DFT results

the rhombohedral Ba4N2HBr(11-20) surface (R-3m) (t_film = 8.0 Å) was studied in r²SCAN, where its E_vac − E_CBM equals 0.99 eV.

the orthorhombic Pb3SeTe2(010) surface (Pmmn) (t_film = 6.4 Å) was studied in GGA-PBEsol, where its E_vac − E_CBM equals 3.36 eV.

the rhombohedral CsAuF6(11-20) surface (R-3m) (t_film = 8.1 Å) was studied in PBEsol+D3, where its E_vac − E_CBM equals 6.66 eV.

Within r2SCAN+rVV10, the orthorhombic Mn2HfWO8(010) surface (Cmmm) (t_film = 3.5 Å) (remark: not the ground state) is found to have an E_vac − E_CBM of 6.00 eV.

A nanosheet of monoclinic TiMo4S8Se2 (Cm) (1L) was studied in rVV10 (remark: doubtful), where its E_vac − E_CBM equals 5.74 eV.

Within HSE, the hexagonal YTlSeTe(11-20) surface (P-6m2) (t_film = 8.4 Å) is found to have an E_vac − E_CBM of 2.72 eV.

A nanosheet of monoclinic GaSe (C2/m) (1L) was studied in PBEsol+D3(BJ), where its E_vac − E_CBM equals 3.40 eV. Measurements on GaSe (phase not stated) find an electron affinity of 3.35 eV.

the tetragonal In2AlN3(100) surface (I-4m2) (t_film = 5.1 Å) was studied in r²SCAN, where its E_vac − E_CBM equals 4.52 eV.

the orthorhombic Bi2SSe2(001) surface (Pnma) (t_film = 17.3 Å) was studied in HSE, where its E_vac − E_CBM equals 4.11 eV.

Within GGA-PBEsol, the (100) surface of MgTiO3 (P-1) (5.0 Å film) is found to have an E_vac − E_CBM of 2.28 eV.

Within EV93, the tetragonal BaMgBiH(100) surface (P4/nmm) (t_film = 9.4 Å) is found to have an E_vac − E_CBM of 1.90 eV.

Within r²SCAN, the orthorhombic Sr3As2(010) surface (Immm) (t_film = 11.9 Å) is found to have an E_vac − E_CBM of 2.60 eV.

Within HSE, the rhombohedral Pb3SnS4(10-10) surface (R-3m) (t_film = 4.8 Å) is found to have an E_vac − E_CBM of 3.95 eV.

Within HISS, the trigonal HgZnSeTe(11-20) surface (P3m1) (t_film = 4.3 Å) is found to have an E_vac − E_CBM of 3.34 eV.

the monoclinic Si2CGe(100) surface (C2) (t_film = 6.9 Å) was studied in r²SCAN, where its E_vac − E_CBM equals 4.53 eV.

Within HSEsol, a nanosheet of triclinic MnTa2F12 (P-1) (1L) is found to have an E_vac − E_CBM of 3.59 eV.

Within rev-vdW-DF2, a nanosheet of rhombohedral TeSe2 (R-3m) (3 ML) is found to have an E_vac − E_CBM of 5.42 eV.

A nanosheet of monoclinic Sn3Se3S (P2_1/m) (1L) was studied in HSE, where its E_vac − E_CBM equals 4.37 eV.

The (010) surface of BaSr4O5 (C2/m) (7.3 Å film) was studied in HISS, where its E_vac − E_CBM equals 0.88 eV.

The (10-10) surface of SnGe (P63/mmc) (11.2 Å film, hydrogen-capped) was studied in r2SCAN+SOC, where its E_vac − E_CBM equals 3.89 eV.

the monoclinic K5H3F2(010) surface (C2/m) (t_film = 3.8 Å) was studied in r²SCAN, where its E_vac − E_CBM equals 0.37 eV.

The (001) surface of Rb4KF5 (I4/m) (11.1 Å film) was studied in HISS, where its E_vac − E_CBM equals 0.42 eV.

Within HSE, the monoclinic Cd5STe4(010) surface (Cm) (t_film = 9.0 Å) is found to have an E_vac − E_CBM of 3.67 eV.

Within HISS, the orthorhombic RbAu2PSe4(010) surface (I222) (t_film = 12.0 Å) is found to have an E_vac − E_CBM of 3.18 eV.

the tetragonal Be3ZnO4(100) surface (I-42m) (t_film = 4.0 Å) was studied in r2SCAN+D3(BJ)-ATM (remark: doubtful: the cells may differ in a second way, such as a distortion that only some of them made, so their differences needn't come from the stated change), where its E_vac − E_CBM equals 5.61 eV.

A sheet of NaSnBr3 was studied in HISS+SOC, where its E_vac − E_CBM equals 3.79 eV.

Within GGA-PBEsol, the pyrite-type SnN2(001) surface (t_film = 5.1 Å) is found to have an E_vac − E_CBM of 4.11 eV.

Within TM, a neutral selenium-site vacancy (VSe) (site 6 of 6) in a sheet of PdCo2Ta4Se12 (calculated in a cell of 38 atoms) is found to have an E_vac − E_CBM of 5.17 eV.

the orthorhombic Ga3AlP3As(010) surface (Pmm2) (t_film = 9.7 Å) was studied in WC, where its E_vac − E_CBM equals 4.34 eV.

Within GGA-PBEsol, the monoclinic Ga2SSeTe(010) surface (Cc) (t_film = 6.9 Å) is found to have an E_vac − E_CBM of 4.52 eV.

Within r²SCAN, the trigonal In2AlNAs2(11-20) surface (P3m1) (t_film = 3.9 Å) is found to have an E_vac − E_CBM of 3.67 eV.

Within HSEsol, a nanosheet of rhombohedral YHBrI (R3m) (3 ML) (remark: doubtful) is found to have an E_vac − E_CBM of 3.03 eV.